Computed values

We ran Boltzmann equation in r²SCAN+U on Mg3VO4 in P2/c and found that its mean relative phonon linewidth at room temperature (BTE, r2SCAN+U) is 0.66 %.
We ran Boltzmann equation in r²SCAN+U on Fe3OF5 in Cmmm (temperature: 300, grain: 50) and found that its mean relative phonon linewidth at room temperature (BTE, r2SCAN+U) is 2.56 % and its wave-like tunneling fraction of the lattice thermal conductivity at room temperature from the Boltzmann transport equation with r2SCAN+U is 10.99 %.
When Mg4VO5 in I4/m (temperature: 300) is calculated with Boltzmann equation in r²SCAN+U, the mean relative phonon linewidth at room temperature (BTE, r2SCAN+U) is 0.67 % and the wave-like tunneling fraction of the lattice thermal conductivity at room temperature from the Boltzmann transport equation with r2SCAN+U is 1.66 %.
We ran Boltzmann equation in r²SCAN+U on CuO in P42/mmc (temperature: 300) and found that its mean relative phonon linewidth at room temperature (BTE, r2SCAN+U) is 0.79 % and its wave-like tunneling fraction of the lattice thermal conductivity at room temperature from the Boltzmann transport equation with r2SCAN+U is 0.61 %.
When Mg2FeAl3O8 in Imm2 (temperature: 300) is calculated with Boltzmann equation in r²SCAN+U, the mean relative phonon linewidth at room temperature (BTE, r2SCAN+U) is 0.70 % and the wave-like tunneling fraction of the lattice thermal conductivity at room temperature from the Boltzmann transport equation with r2SCAN+U is 1.96 %.
We ran Boltzmann equation in r²SCAN+U on Cu4NiRh2SnO8 in P2/m (temperature: 300) and found that its mean relative phonon linewidth at room temperature (BTE, r2SCAN+U) is 0.71 % and its wave-like tunneling fraction of the lattice thermal conductivity at room temperature from the Boltzmann transport equation with r2SCAN+U is 0.89 %.
When WMo3O6 in R3 (temperature: 300) is calculated with Boltzmann equation in r²SCAN+U, the mean relative phonon linewidth at room temperature (BTE, r2SCAN+U) is 1.00 % and the wave-like tunneling fraction of the lattice thermal conductivity at room temperature from the Boltzmann transport equation with r2SCAN+U is 1.10 %.
We ran Boltzmann equation in r²SCAN+U on Mg3NiO4 in Pm-3m (temperature: 300) and found that its mean relative phonon linewidth at room temperature (BTE, r2SCAN+U) is 0.85 % and its wave-like tunneling fraction of the lattice thermal conductivity at room temperature from the Boltzmann transport equation with r2SCAN+U is 1.60 %.
When CuCmO2 in R-3m (temperature: 300, grain: 50) is calculated with Boltzmann equation in r²SCAN+U, the mean relative phonon linewidth at room temperature (BTE, r2SCAN+U) is 4.16 % and the wave-like tunneling fraction of the lattice thermal conductivity at room temperature from the Boltzmann transport equation with r2SCAN+U is 2.96 %.
When NiSiO3 in R-3 (temperature: 300, grain: 20) is calculated with Boltzmann equation in r²SCAN+U, the mean relative phonon linewidth at room temperature (BTE, r2SCAN+U) is 0.91 % and the wave-like tunneling fraction of the lattice thermal conductivity at room temperature from the Boltzmann transport equation with r2SCAN+U is 1.76 %.